Within HSE06, defect chalcopyrite ZnGa2Te4 (I-4) is found to have a calculated VBM–CBM gap of 1.80 eV. As measured, ZnGa2Te4 (I-4) has a band gap of 1.35 eV (defect chalcopyrite, 298 K).

Within r2SCAN, Ni3FeS4 (C2/m) is found to have a calculated VBM–CBM gap of 0.13 eV.

Cu3VSe2S2 (Cmm2) was studied in HSE06, where its calculated VBM–CBM gap equals 1.79 eV.

hexagonal MnRu3 (P6_3/mmc) was studied in r2SCAN, where its calculated VBM–CBM gap equals 0.00 eV.

orthorhombic MgSeO3 (Pnma) was studied in r2SCAN+rVV10, where its calculated VBM–CBM gap equals 4.62 eV.

BaSn2Cl6 (P-31m) was studied in HSE06, where its calculated VBM–CBM gap equals 3.80 eV.

K3OBr (Pm-3m) was studied in HSE06, where its calculated VBM–CBM gap equals 2.15 eV.

Within HSE06, trigonal Cd2MnTe3 (P3m1) is found to have a calculated VBM–CBM gap of 2.01 eV.

orthorhombic Si2Se (Pmmn) was studied in HSE06, where its calculated VBM–CBM gap equals 0.20 eV.

monoclinic AcVO4 (P2_1/c) was studied in r2SCAN+U, where its calculated VBM–CBM gap equals 4.11 eV.

trigonal SbS (P-3m1) was studied in HSE06, where its calculated VBM–CBM gap equals 0.00 eV.

NaAg4F5 (I4/m) was studied in r2SCAN+rVV10, where its calculated VBM–CBM gap equals 0.63 eV.

Within HSE06, Pb2SiSe4 (P21/c) is found to have a calculated VBM–CBM gap of 2.20 eV.

Within DD-r2SCANH, CsDyO2 (P63/mmc) (remark: 4f levels left out) is found to have a calculated VBM–CBM gap of 5.32 eV.

Within r2SCAN+rVV10, monoclinic Al4(P2S6)3 (C2) is found to have a calculated VBM–CBM gap of 2.55 eV.

PbMn2F6 (P-31m) was studied in HSE06, where its calculated VBM–CBM gap equals 4.61 eV.

Within HSE06, orthorhombic Pr3Pd2Ge3 (Cmcm) (remark: 4f levels left out) is found to have a calculated VBM–CBM gap of 0.00 eV.

Co3Zn2Ge2 (R-3m) was studied in r2SCAN, where its calculated VBM–CBM gap equals 0.00 eV.

Within r2SCAN, cubic Fe4AlSn (F-43m) is found to have a calculated VBM–CBM gap of 0.00 eV.

Within HSE06, monoclinic Ca2Ta2O7 (P2_1) is found to have a calculated VBM–CBM gap of 4.92 eV.

Within HSE06, monoclinic SrCaAl4O8 (P2_1) is found to have a calculated VBM–CBM gap of 6.01 eV.

tetragonal TiRh2Cu (P4/mmm) was studied in r2SCAN, where its calculated VBM–CBM gap equals 0.00 eV.

Ag2HgGeO4 (Fmm2) was studied in r2SCAN, where its calculated VBM–CBM gap equals 0.00 eV.

Rb4OBr2 (I4/mmm) (start: r²SCAN) was studied in GW (G₀W₀@r2SCAN), where its calculated VBM–CBM gap equals 2.56 eV.